Simulation summary

According to HSE06, a (112̄0) slab of Pb3 Se2 Te1 (space group P3̄m1, No. 164) (4.4 Å film) has an electron affinity of 3.12 eV.
At the HSE12 level, a (112̄0) slab of Al2 Ga2 N1 P3 (space group P3m1, No. 156) (3.7 Å film) shows an electron affinity of 3.12 eV.
According to PBEsol, neutral V(N) in a sheet of B1 Ga1 N1 P1 (32-atom cell) (remark: doubtful) has an electron affinity of 3.93 eV.
According to optB86b-vdW, a (100) slab of Mg2 N3 Ta1 (space group Cmc2₁, No. 36) (5.1 Å film) has an electron affinity of 2.50 eV.
At the r2SCAN level, a (100) surface slab of F6 Mn1 Na1 Rb2 (about 12 Å thick, with Cl for the outermost F) shows an electron affinity of 5.09 eV.
According to rVV10, a 2D sheet of Re1 Se1 Te1 (space group P1̄, No. 2) (2 layers) has an electron affinity of 4.08 eV.
According to SCAN+rVV10, a sheet of PbBi2Po4 (space group R-3m) (2 layers) has an electron affinity of 4.70 eV.
According to HISS+SOC, the (010) surface of Pb4S3Se (space group P21/m) (8.4 Å film) has an electron affinity of 3.54 eV.
According to r²SCAN+rVV10, the (10-10) surface of Cs3F2Cl (space group P-3m1) (11.4 Å film) has an electron affinity of 0.93 eV.
According to HSE06, a (112̄0) slab of C4 Hf1 Si1 Zr2 (space group P3m1, No. 156) (3.4 Å film) has an electron affinity of 2.41 eV.
According to r2SCAN, the (11-20) surface of SrCaCu2As2 (space group P-3m1) (8.3 Å film) has an electron affinity of 2.81 eV.
At the SG4 level, a 2D sheet of Cl1 O1 Sc1 (space group Pmmn, No. 59) (2 layers) shows an electron affinity of 3.90 eV.
At the HSE06 level, a (001) surface slab of K1 Na1 Se2 Zn1 (about 8 Å thick (on the ordered crystal's own axes), with Te for the outermost Se) shows an electron affinity of 2.50 eV.
At the r²SCAN+SOC level, a (010) slab of Al2 Ga1 P2 Sb1 (space group Cm, No. 8) (10.0 Å film) shows an electron affinity of 4.34 eV.
According to r²SCAN+D3(BJ), a 2D sheet of Bi1 F1 S1 (space group P3m1, No. 156) (3 layers) (remark: doubtful) has an electron affinity of 6.92 eV.
According to HSE06, a (010) slab of Rb2 Sn1 Te4 Zn2 (space group C2/m, No. 12) (6.7 Å film) has an electron affinity of 1.74 eV.
At the LDA level, a (112̄0) slab of Hf1 P2 Sr1 (space group R3m, No. 160) (5.7 Å film) shows an electron affinity of 3.43 eV.
According to r²SCAN+rVV10, a (010) slab of Hg1 S1 Te3 Zn3 (space group Amm2, No. 38) (8.5 Å film) has an electron affinity of 4.81 eV.
According to r²SCAN+rVV10, a (110) slab of O4 Pb1 Zr1 (space group I4₁md, No. 109) (7.4 Å film) has an electron affinity of 6.18 eV.
According to HISS+SOC, a (112̄0) slab of Ba1 F6 Ti1 (space group R3̄m, No. 166) (7.4 Å film) has an electron affinity of 3.63 eV.
At the HSE06 level, a (101) slab of Au1 Ga1 Se2 (space group P4₂/m, No. 84) (17.6 Å film) shows an electron affinity of 3.55 eV.
At the PBEsol level, a (010) slab of Ge3 Si1 (space group Pmc2₁, No. 26) (20.6 Å film, hydrogen-capped) shows an electron affinity of 3.82 eV.
At the r²SCAN+D3(BJ) level, a sheet of WMoSSe3 (space group P21/m) (1 layer) (remark: doubtful) shows an electron affinity of 4.04 eV.
At the rSCAN level, a (010) slab of Cd2 Hg1 Mg2 S5 (space group Cm, No. 8) (6.1 Å film) shows an electron affinity of 3.80 eV.
According to r2SCAN, a (010) slab of N6 Sr1 (space group Fddd, No. 70) (14.4 Å film) has an electron affinity of 1.97 eV.
At the PBEsol level, a (010) slab of Cl2 F1 Rb1 (space group Cm, No. 8) (6.9 Å film) shows an electron affinity of 3.54 eV.
According to PBEsol, the (110) surface of CdSnSb2 (space group I-42d) (18.4 Å film) has an electron affinity of 4.41 eV.
At the r2SCAN level, a (112̄0) slab of Cu1 Hf1 N1 S1 (space group R3̄m, No. 166) (3.6 Å film) shows an electron affinity of 4.24 eV.
According to r2SCAN, neutral V(Se) (site 4 of 5) in a sheet of Ga6 S1 Se5 (36-atom cell) has an electron affinity of 4.61 eV.
At the BEEF-vdW level, a (001) slab of K2 Se4 Tl1 V1 (space group I4̄2m, No. 121) (7.6 Å film) shows an electron affinity of 4.25 eV.
At the N12-SX level, a (010) slab of B1 Cu1 Se2 (space group Pna2₁, No. 33) (3.7 Å film) shows an electron affinity of 3.46 eV.
According to r2SCAN, a (010) slab of CuMoO₄-III (9.7 Å film) (remark: not the ground state) has an electron affinity of 6.21 eV.